Mg3Sb2 (space group P-3m1), -1.5% biaxial strain in the (0001) plane by DFT (r2SCAN) → lowest zone-centre optic mode frequency (negative when imaginary) 80.40 cm⁻¹
WPt intermetallic (space group P4/mmm, no. 123), -4.5% uniaxial strain along [110] by DFT-PBEsol → lowest zone-centre optic mode frequency (negative when imaginary) 89.22 cm⁻¹
Ni3Zn3GaSb (nickel zinc gallium antimonide) (space group Amm2, no. 38) by SevenNet-l3i5 (machine-learned potential) → lowest zone-centre optic mode frequency (negative when imaginary) 41.88 cm⁻¹
WZ gallium monoarsenide, +2% biaxial strain in the (10-10) plane, other dimensions held by MACE-MPA-0 (machine-learned potential) → lowest zone-centre optic mode frequency (negative when imaginary) 59.00 cm⁻¹
fluorite-type scandium(II) hydride by DFT-PBEsol → lowest zone-centre optic mode frequency (negative when imaginary) 1024 cm⁻¹
In4P2AsBi (space group R3m, no. 160) by SevenNet-l3i5 (machine-learned potential) → lowest zone-centre optic mode frequency (negative when imaginary) 26.23 cm⁻¹
β-molybdenum digermanide by DFT-PBEsol → lowest zone-centre optic mode frequency (negative when imaginary) 194.1 cm⁻¹
TiSnS4 (titanium tin sulfide), 2D sheet by MACE-MPA-0 (machine-learned potential) → lowest zone-centre optic mode frequency (negative when imaginary) -128.2 cm⁻¹
Ti2CN (space group P4/mmm, no. 123), -0.8% uniaxial strain along [100] by DFT-PBE → lowest zone-centre optic mode frequency (negative when imaginary) 287.0 cm⁻¹
rock-salt titanium(IV) carbide, +3% biaxial strain in the (111) plane, other dimensions held by GFN1-xTB (tight binding) → lowest zone-centre optic mode frequency (negative when imaginary) 312.6 cm⁻¹
CaMg2Sb2 (calcium magnesium antimonide) (space group P-3m1, no. 164), on the lattice of CaMg2Bi2 by RPBE → lowest zone-centre optic mode frequency (negative when imaginary) 71.38 cm⁻¹
titanium(IV) selenide, 2D sheet by DFT-PBE → lowest zone-centre optic mode frequency (negative when imaginary) 120.3 cm⁻¹
LaPdSn intermetallic (space group F-43m, no. 216) by DFT-PBEsol → lowest zone-centre optic mode frequency (negative when imaginary) 99.67 cm⁻¹
WC-type MoN (space group P-6m2), -3% biaxial strain in the (10-10) plane, other dimensions held by DFT-PBEsol → lowest zone-centre optic mode frequency (negative when imaginary) 563.4 cm⁻¹
scandium sesquioxide (space group R-3c, no. 167), on the lattice of In2O3 by DFT-PBEsol → lowest zone-centre optic mode frequency (negative when imaginary) 151.9 cm⁻¹, average high-frequency dielectric constant 4.865, long-wavelength refractive index n∞ averaged over polarisation directions 2.206, birefringence (ne − no) -0.078 [experiment: unstrained Sc2O3 (Ia-3): electronic permittivity = 4 (square of refractive index), refractive index = 1.99]
Ti2Ga intermetallic (space group P63/mmc, no. 194), at 7.5 GPa by DFT (LDA) → lowest zone-centre optic mode frequency (negative when imaginary) 111.3 cm⁻¹
ordered Cd0.5Zn0.5S0.5Se0.5 (space group Pmm2, no. 25), +1.6% uniaxial strain along [001], other dimensions held by PET-MAD-S 1.6 (machine-learned potential) → lowest zone-centre optic mode frequency (negative when imaginary) 63.35 cm⁻¹
Li2CuBi intermetallic (space group Fm-3m, no. 225) by PET-MAD-S 1.6 (machine-learned potential) → lowest zone-centre optic mode frequency (negative when imaginary) -36.22 cm⁻¹
PdAuSn6Bi2 (space group C2) by MACE-MPA-0 (machine-learned potential) → lowest zone-centre optic mode frequency (negative when imaginary) 28.67 cm⁻¹
aluminium antimonide (space group F-43m, no. 216), +1.6% uniaxial strain along [110] by DFT-PBE → lowest zone-centre optic mode frequency (negative when imaginary) 300.1 cm⁻¹
LiSrP (lithium strontium phosphide) (space group P-62m, no. 189) by DFT-PBEsol → lowest zone-centre optic mode frequency (negative when imaginary) 99.01 cm⁻¹
spinel Y2CdS4 (space group Fd-3m), at 1.5 GPa by DFT (r2SCAN) → lowest zone-centre optic mode frequency (negative when imaginary) 57.65 cm⁻¹, average high-frequency dielectric constant 5.566, long-wavelength refractive index n∞ averaged over polarisation directions 2.359, birefringence (ne − no) 0.000
RuTe2 (space group Pa-3) by DFT-PBEsol → lowest zone-centre optic mode frequency (negative when imaginary) 100.6 cm⁻¹
MoSSe (space group P-6m2, no. 187), +2% biaxial strain in the (0001) plane by PBE+D3(BJ) → lowest zone-centre optic mode frequency (negative when imaginary) 30.53 cm⁻¹